DFT (PBE) predicts that the (11-20) face of Si<sub>2</sub>CGe in P3m1, trigonal (6.9-Å-thick slab) has a conduction band minimum below the vacuum level of 4.29 eV.
r2SCAN+D3(BJ) predicts that a 2D form of BiSbSeTe<sub>2</sub> in P2<sub>1</sub>/m, monoclinic (1-layer) has a CBM effective mass of 0.11 m₀.
WC gives the (0 1 0) face of MoTaZr in Cmmm, orthorhombic (20.8-Å-thick slab) (remark: doubtful: it includes the strain energy of another functional's geometry) a surface energy of 1.96 J/m^2.
PBE0@PBE gives the (001) surface of rock-salt AgCl in Fm-3m (5.4 Å film) an ionization potential of 7.35 eV. Experimentally, AgCl (Fm-3m) has an ionisation energy of 6 eV (photoemission threshold).
DFT (PBEsol) predicts that Fe substituting for Ga in GaAl3N4 in P3m1 (1 in 4) has a net spin magnetisation per cell of 5.002 Bohr magnetons and a maximum local spin moment of 3.726 Bohr magnetons.
WC gives rock-salt YN in Fm-3m, cubic (remark: doubtful: the gap is so narrow that the bands may be crossed or inverted) a theoretical band gap of 0.13 eV. When it is measured, the band gap is 1.5 eV.
rev-vdW-DF2 predicts that a nanosheet of GeBiSbTe4 in P2/m (2-layer-thick film) has a theoretical band gap of 0.49 eV. As measured, bulk GeBiSbTe4 (trigonal, R-3m) has a band gap of 0.2 eV.
PBE+D3(BJ) predicts that a 2D form of As<sub>2</sub>Se<sub>3</sub> in C2/m, monoclinic (1-layer) has an average nearest-neighbor distance of 2.525 angstrom, a thickness d from the bottommost to the topmost atom of 5.725 angstrom, a unit-cell edge length a of 3.735 angstrom and a lattice parameter b of 9.438 angstrom.
r2SCAN+rVV10 gives a neutral Zr vacancy in cubic BaZrO3 in Pm-3m (40-atom cell) (remark: doubtful: the moment doesn't fit the electron count, so bands are partly filled on this k-mesh) a net spin magnetisation per cell of 3.328 Bohr magnetons and a maximum local spin moment of 0.442 Bohr magnetons.
vdW-DF gives the (11-20) surface of NaInSe2 in R-3m (6.0 Å film) (remark: doubtful: it includes the strain energy of another functional's geometry) a surface energy of 0.47 J/m^2.
PET-OMat-S (machine-learned potential) predicts that Sn<sub>3</sub>SiC<sub>4</sub> in P3m1, trigonal has an average volume per atom of 15.0 Å³/atom.
PET-OMat-S (machine-learned potential) gives SnSi<sub>2</sub>Ge<sub>3</sub> in P3m1, trigonal a lowest optical-branch frequency at the BZ center (negative for an imaginary mode) of 47.40 cm^-1.